Simulation summary

At the MACE-MPA-0 (machine-learned potential) level, Ge replacing Al (14-fold site) in tetragonal Fe4Al3Si in P4/mmm, no. 123 (1 in 12) shows a ΔE_sub of 0.52 eV.
At the MACE-MPA-0 (machine-learned potential) level, Pt4Ag in I4/m shows a bulk elastic modulus of 198 GPa.
According to HSE06@PBE, the tetragonal AgGaS2(110) surface (16.0 Å film) has an ionization potential of 6.68 eV.
According to HSE12s, Ag substituting for Pd (site 1 of 4) in Pd9Al2Bi in P4/mmm (1 in 36) has a N(E) within ~0.4 eV of EF of 0.357 states/eV per atom.
According to LDA, Lu replacing Sr in inverse perovskite Sr3SnO (1 in 24) (remark: doubtful: it includes the strain energy of another functional's geometry) has a ΔE_sub of 0.63 eV.
According to PBEsol, Ni substituting for Pd (site 3 of 3) in Co11Pd3 in P3m1 (11.1% Ni) has a N(E) within ~0.4 eV of EF of 0.932 states/eV per atom, a spin polarization P close to the Fermi level of -56.40 %, a net spin magnetic moment per cell of 57.77 μ_B and a largest local magnetic moment (spin contribution) of 1.789 μ_B.
At the rVV10 level, the monoclinic PtNiSb4(110) surface in P2/m, no. 10 (12.6 Å film) shows a N(E) within ~0.2 eV of EF of 0.337 states/eV per atom.
At the PBEsol level, Cu6ZnGa in P-6m2 shows a N(E) within ~0.4 eV of EF of 0.293 states/eV per atom.
At the PBEsol level, a neutral O monovacancy (5-fold site) in tetragonal Na4NpO5 in I4/m, no. 87 (30-atom cell) shows a net spin magnetic moment per cell of 5 μ_B.
At the rVV10 level, a neutral Se monovacancy in monoclinic Sb2S2Se in C2/m, no. 12 (30-atom cell, from the pure elements) shows a formation energy E_f of 1.38 eV.
At the PET-OMAD-S (machine-learned potential) level, a neutral interstitial H atom in rhombohedral SrAg2Zn in R3m, no. 160 (32-atom cell, from the pure elements) shows a formation energy E_f of -0.31 eV.
According to HSE06, orthorhombic Au4InSnSb2 in Fmmm, no. 69 has a N(E) within ~0.4 eV of EF of 0.376 states/eV per atom.